DFT results

Within B3LYP-D4/C-PCM, the aqueous-phase oxidation of SiH2(OH)-SiH3 (a model cluster for silicon) by ClO⁻ at the Si-Si bond (3 further explicit waters, etchant at 1 mol/L, one-step oxidation) (remark: this method missed its lab check; only the oxidant's O transfer was searched, and its Cl transfer may be much faster) is found to have a ΔG(lower → upper point) at T = 25 °C using the barrier-determining pair from ωB97M-V of 46.6 kJ/mol. Within B3LYP-D4/C-PCM, the aqueous cleavage of the Ge-O bond of Ge(OH)3-OSiH3 (a cluster model of SiGe's oxide) by OH⁻ (6 further explicit waters, etchant at 1 mol/L, associative path) (remark: this method missed its lab check) is found to have a ΔG(lower → upper point) at T = 25 °C using the barrier-determining pair from ωB97M-V of 28.6 kJ/mol. the HF pathway for Si–O cleavage of the SiO_xN_y model cluster SiF3-OSi(NH2)3 in water (3 further explicit waters, etchant at 1 mol/L, associative path) was studied in B3LYP-D4/C-PCM (remark: this method missed its lab check), where its ΔG(lower → upper point) at T = 25 °C using the barrier-determining pair from ωB97M-V equals 32.8 kJ/mol. Within B3LYP-D4/C-PCM, Si-H bond cleavage in SiH(SiH3)(OH)-H (Si cluster model) by aqueous F⁻ (3 further explicit waters, etchant at 1 mol/L, associative path) (remark: this method missed its lab check) is found to have a ΔG(lower → upper point) at T = 25 °C using the barrier-determining pair from ωB97M-V of 94.6 kJ/mol. Within B3LYP-D4/C-PCM, Ti(OSiH3)2(OH)-OSiH3 (cluster model of titanium silicate) undergoing acid hydrolysis of its Ti-O bond by H3O⁺ in water (3 further explicit waters, etchant at 1 mol/L, hydrolysis) (remark: this method missed its lab check; the metal has fewer neighbors than in many solids, so may react far more easily than its film; the metal may hold too few waters; ωB97M-V's barriers on metals are below measured ones; forms with a further bridge, which can be much lower, were left out) is found to have a ΔG(lower → upper point) at T = 25 °C using the barrier-determining pair from ωB97M-V of 45.9 kJ/mol. Within B3LYP-D4/C-PCM, Si–Sn bond cleavage in SiH2(OH)-SnH3 (a cluster model of SiGeSn) by HF2⁻ in aqueous solution (3 further explicit waters, etchant at 1 mol/L, associative path) (remark: this method missed its lab check; rough, as its top isn't a saddle) is found to have a ΔG(lower → upper point) at T = 25 °C using the barrier-determining pair from ωB97M-V of 61.7 kJ/mol. Si(OSiH3)2(OH)–OH + H3O⁺(aq) (Si–O acid hydrolysis, SiO2 cluster model) (3 further explicit waters, etchant at 1 mol/L, associative path) was studied in B3LYP-D4/C-PCM (remark: this method missed its lab check; probably too high, as the hydronium must stay beside the bond), where its ΔG(lower → upper point) at T = 25 °C using the barrier-determining pair from ωB97M-V equals 76.1 kJ/mol. Within B3LYP-D4/C-PCM, the aqueous cleavage of the Ga-O bond of Ga(OH)2(H2O)-OZn(OH)(H2O)2 (a cluster model of an oxide of In, Ga, Zn or Sn, such as IGZO or ITO) by H2O2 (keeping its O-O bond) (3 further explicit waters, etchant at 1 mol/L, a path on which the metal first binds the new group) (remark: this method missed its lab check; the metal has fewer neighbors than in many solids, so may react far more easily than its film; the metal may hold too few waters; ωB97M-V's barriers on metals are below measured ones; forms with a further bridge, which can be much lower, were left out) is found to have a ΔG(lower → upper point) at T = 25 °C using the barrier-determining pair from ωB97M-V of 51.3 kJ/mol. Within B3LYP-D4/C-PCM, the aqueous cleavage of the W-O bond of WO2(OH)-OWO2OH (a cluster model of WO3) by F⁻ (1 further explicit water, etchant at 1 mol/L, a path on which the metal first binds the new group) (remark: this method missed its lab check; rough, as its top isn't a saddle; the metal has fewer neighbors than in many solids, so may react far more easily than its film; the metal may hold too few waters; with so few waters the barrier may be far off; ωB97M-V's barriers on metals are below measured ones; forms with a further bridge, which can be much lower, were left out) is found to have a ΔG(lower → upper point) at T = 25 °C using the barrier-determining pair from ωB97M-V of 30.0 kJ/mol. the aqueous oxidation of the Si-H bond of Si(SiH3)F2-H (a cluster model of silicon) by H2O2 with F⁻ (3 further explicit waters, etchant at 1 mol/L, its parts already together, multistep oxidation) was studied in B3LYP-D4/C-PCM (remark: this method missed its lab check), where its ΔG(lower → upper point) at T = 25 °C using the barrier-determining pair from ωB97M-V equals 56.9 kJ/mol. the splitting of the germanium model compound Ge(GeH3)2(OH)-GeH3 at the Ge-Ge bond by the NH2O⁻ anion in water (3 further explicit waters, etchant at 1 mol/L, associative path) was studied in B3LYP-D4/C-PCM (remark: this method missed its lab check; ωB97M-V's barriers for Ge and SiGe are far above those from measured etch rates), where its ΔG(lower → upper point) at T = 25 °C using the barrier-determining pair from ωB97M-V equals 84.1 kJ/mol. Within B3LYP-D4/C-PCM, hydrolysis of the Si–Ge bond in the SiGe cluster model SiH2(GeH3)-GeH3 by H2O in aqueous solution (4 further explicit waters, in pure water, direct path with no adduct) (remark: this method missed its lab check; ωB97M-V's barriers for Ge and SiGe are far above those from measured etch rates) is found to have a ΔG(lower → upper point) at T = 25 °C using the barrier-determining pair from ωB97M-V of 132.1 kJ/mol. Within B3LYP-D4/C-PCM, W-N bond breaking by aqueous HCl etchant on surface-oxidized W nitride (surface cluster model WO2(OH)-NHWO2OH) (3 further explicit waters, etchant at 1 mol/L, its parts already together, a path on which the metal first binds the new group) (remark: this method missed its lab check; the metal has fewer neighbors than in many solids, so may react far more easily than its film; the metal may hold too few waters; ωB97M-V's barriers on metals are below measured ones; forms with a further bridge, which can be much lower, were left out) is found to have a ΔG(lower → upper point) at T = 25 °C using the barrier-determining pair from ωB97M-V of 16.5 kJ/mol. Within B3LYP-D4/C-PCM, the aqueous cleavage of the Si-O bond of Si(CH3)2-O in the ring Si(CH3)2O(SiH2O) (a cluster model of a low-k organosilicate) by water (3 further explicit waters, in pure water, associative path) (remark: this method missed its lab check) is found to have a ΔG(lower → upper point) at T = 25 °C using the barrier-determining pair from ωB97M-V of 42.8 kJ/mol.